Calculations on stannite Cu₂ZnSiTe₄ (space group I4̄2m, tetragonal) with the study of doping limits (r2SCAN+rVV10, against HSE06's band edges) yield a n-type doping limit below the conduction-band bottom of 0.696 eV and a p-type doping limit above the valence-band top of -0.13 eV.